Calculated properties

| Compound | Space group | System | Method | Remark | Result | lab value |
|---|---|---|---|---|---|---|
| KMgPCl₆ | P312, No. 149 | +3.6% biaxial strain in the (10-10) plane | DFT-LDA | - | ⟨ε_∞⟩ 3.164; mean long-wavelength refractive index 1.779 | - |
| TiNb₂Mo₃ | P4/mmm, No. 123 | - | r2SCAN meta-GGA | - | D(E) averaged from about 0.2 eV below to about 0.2 eV above E_F 1.090 states/eV per atom; isotropically averaged Drude plasma energy 7.263 eV; intraband plasma frequency ω_p (E ∥ ab) 7.515 eV; ħω_p,c 6.730 eV; ⟨ρλ⟩ (orientational average) 5.736 10⁻¹⁶ Ω m²; product of resistivity and electron mean free path in the ab plane 5.324 10⁻¹⁶ Ω m² | - |
| LaNiAs | P63/mmc | - | vdW-DF-cx | - | D(E) averaged from about 0.2 eV below to about 0.2 eV above E_F 0.403 states/eV per atom | - |
| HfScCu | I4mm | on the lattice of HfTiCu | DFT (PBEsol) | - | product of resistivity and electron mean free path in the ab plane 8.538 10⁻¹⁶ Ω m²; ρλ figure of merit for c-axis transport 20.28 10⁻¹⁶ Ω m² | - |
| CoPS | Pmn2₁, No. 31 | +2% uniaxial strain along [100], other dimensions held | optB88-vdW | doubtful: the gap is so narrow that the bands may be crossed or inverted | calculated bandgap 0.12 eV | unstrained CoPS (pyrite-type derivative, tetragonal): band gap 0.4 eV (298 K) |
| Pb₅SSe₂Te₂ | R3m, No. 160 | - | PET-OMAD-S (machine-learned potential) | without LO-TO splitting | highest phonon wavenumber at q = 0 (without LO–TO splitting) 192 cm⁻¹ | - |
| BaCoIrCu | Cm | - | HSE06 hybrid DFT | doubtful | average volume per atom 22.4 A^3/atom | - |
| La3Y3In2GaGe3 | C2 | - | MACE-MPA-0 (machine-learned potential) | - | shear sound speed (polycrystalline) 2.276 km s⁻¹; Debye temperature Θ_D from the average sound velocity 251.0 K | - |
| CaHfGeO₅ | C2/c, No. 15 | - | MACE-MPA-0 (machine-learned potential) | without LO-TO splitting | highest phonon wavenumber at q = 0 (without LO–TO splitting) 831 cm⁻¹ | - |
| Sc2NbZn | P4/mmm | -1.2% biaxial strain in the (100) plane | TASK | - | D(E) averaged from about 0.2 eV below to about 0.2 eV above E_F 0.688 states/eV per atom; mean Fermi speed 3.797 10⁵ m/s | - |
| CsKCd2P2 | P-3m1 | - | r2SCAN meta-GGA | - | directionally averaged hole effective mass (harmonic mean) 0.139 m0 | - |
| Lu₂Sc₂InN₅ | R3m, No. 160 | - | r2SCAN meta-GGA | - | heat of formation -1.67 eV per atom | - |
| Sn2Pb5Si | P3m1 | - | WC | - | D(E) averaged from about 0.2 eV below to about 0.2 eV above E_F 0.283 states/eV per atom | - |
| Si₃GeSn₂ | I4̄m2, No. 119 | +3% biaxial strain in the (001) plane | PBEsol+SOC | - | strain energy 14.40 meV/atom; average in-plane stress (tensile positive) 2.948 GPa | - |
| Si5Sn | I-4m2 | - | vdW-DF3-opt2 | - | single-crystal elastic constant C33 129.6 GPa; single-crystal elastic constant C44 60.12 GPa; ν_VRH 0.233; empirically estimated Vickers hardness 7.621 GPa; v_L (polycrystal) 6.742 km s⁻¹; shear sound speed (polycrystalline) 3.976 km s⁻¹ | - |
| Rh₃Ni₂ | C2/m, No. 12 | - | LDA+SOC | - | D(E) averaged from about 0.2 eV below to about 0.2 eV above E_F 1.629 states/eV per atom | - |